1. orthorhombic barium digermanide, point defect As_Ge, site 4c at 0.2 0.25 0.46, in the growth that favours it most: r2SCAN with HSE06 band edges (remark: further charges may be stable) defect formation energy at mid-gap 0.43 eV
2. 3R-copper(I) ferrite(01-12), top layer O, then CuFe, from the bulk band edges: r2SCAN+U electron affinity (EA) 4.16 eV